Computed values

crystalline GaAs (F-43m) containing 6.25 Zr_Ga impurities per hundred Ga sites (1.4×10²¹ cm⁻³), periodic charge-neutral doping, pristine r2SCAN lattice constants, SOC not included by r²SCAN (remark: not checked against measurements) → CBM weight on Zr 0.3 %, CB edge exchange splitting (minority spin minus majority spin) 0.016 eV
α-Al2O3 [R-3c], Si on Al's site next to interstitial H, net spin 1 μB at charge -1 and 0 μB at charge -2, in a metastable form at charge -2 by r²SCAN (remark: such barriers missed their lab check, and real ones can be far lower) → classical electron-capture energy barrier from the crossing of the configuration-coordinate curves, initial charge -1 0.17 eV, E_b (Marcus), electron capture, q = -1 0.16 eV